monoclinic ordered Hf₀.₅Zr₀.₅N (space group No. 6)
functional: DFT (PBEsol)
formation energy: -1.91 eV per atom

monoclinic Hf₃CN₂ (space group No. 10)
functional: LAK
remark: doubtful: it includes the strain energy of another functional's geometry
formation energy: -1.63 eV per atom